First-principles data

- monoclinic HfO2, nitrogen interstitial neighboring the nitrogen interstitial, charge -1, spin 1/2, about Ci symmetry, nucleus: O with 4 Hf at 2.13 to 2.24 Å, 3.97 Å from the atom with the most spin, mean of 2 alike: r²SCAN on HSE06 geometries (remark: in a test radical the isotropic part was over 25% off the all-electron value) ¹⁷O isotropic hyperfine coupling constant -3.70 MHz, anisotropic ¹⁷O hyperfine coupling constant b (A∥ = a + 2b) -1.29 MHz
- α-quartz SiO2 (space group P3221), oxygen interstitial neighboring a germanium atom occupying a silicon lattice site, charge +1, spin 1/2, about C1 symmetry, nucleus: O with 1 Si at 1.64 Å and 1 Ge at 1.70 Å, 2.63 Å from the atom with the most spin: DD-PBE0 on HSE06 geometries ¹⁷O isotropic hyperfine coupling constant -7.23 MHz, anisotropic ¹⁷O hyperfine coupling constant b (A∥ = a + 2b) -3.71 MHz, nuclear quadrupole coupling constant of ¹⁷O -7.35 MHz, site spin magnetisation (Voronoi-cell integration) 0.017 electrons
- alpha-Al2O3 (space group R-3c), N on O's site next to a vacancy of Al, charge -3, spin 1/2, about C1 symmetry, nucleus: O with 4 Al at 1.84 to 1.99 Å, 2.62 Å from the atom with the most spin: HSE06 hybrid DFT ¹⁷O isotropic hyperfine coupling constant -16.1 MHz, anisotropic ¹⁷O hyperfine coupling constant b (A∥ = a + 2b) -6.69 MHz, nuclear quadrupole coupling constant of ¹⁷O 2.36 MHz, η_EFG 0.47, site spin magnetisation (Voronoi-cell integration) 0.038 electrons, integrated s spin density inside the atomic PAW sphere 0.002 electrons
- InGaZnO4 (space group P2/m), oxygen interstitial neighboring an aluminum atom occupying a gallium lattice site, Ga and Zn ordered in rows, charge +1, spin 1/2, about Cs symmetry, nucleus: O with 1 O at 1.31 Å and 2 In at 2.27 Å, part of the defect, 1.31 Å from the atom with the most spin: DD-PBE0 on HSE06 geometries ¹⁷O isotropic hyperfine coupling constant -33.7 MHz, anisotropic ¹⁷O hyperfine coupling constant b (A∥ = a + 2b) -77.2 MHz, nuclear quadrupole coupling constant of ¹⁷O 16.0 MHz, site spin magnetisation (Voronoi-cell integration) 0.426 electrons